According to LDA, cubic FeSi [Pm-3m, cubic] has a relative total energy (P213 phase taken as zero) of 8.53 meV atom⁻¹.
At the RPA@r2SCAN level, monoclinic NiGe [C2/m, monoclinic] shows a relative total energy (P213 phase taken as zero) of -33.54 meV atom⁻¹.
According to HISS, tetragonal TiPt [P4/mmm, tetragonal] (remark: doubtful: it includes the strain energy of another functional's geometry) has a relative total energy (P213 phase taken as zero) of -90.87 meV atom⁻¹.
At the MS2 level, rhombohedral AlCo [R-3m, rhombohedral] (remark: doubtful: it includes the strain energy of another functional's geometry) shows a relative total energy (P213 phase taken as zero) of 190.6 meV atom⁻¹.
According to PBEsol, hexagonal RuGe [P63/mmc, hexagonal] (initially wurtzite) has a relative total energy (P213 phase taken as zero) of 602.8 meV atom⁻¹.
At the RPA@r2SCAN level, cubic CO [Fm-3m, cubic] (remark: doubtful: it includes the strain energy of another functional's geometry) shows a relative total energy (P213 phase taken as zero) of 2978 meV atom⁻¹.
According to WC, PtSbSe [P3m1] (remark: doubtful: it includes the strain energy of another functional's geometry) has a relative total energy (P213 phase taken as zero) of 78.52 meV atom⁻¹.
According to RPA@r2SCAN, cubic VSi [Fm-3m, cubic] has a relative total energy (P213 phase taken as zero) of 499.7 meV atom⁻¹.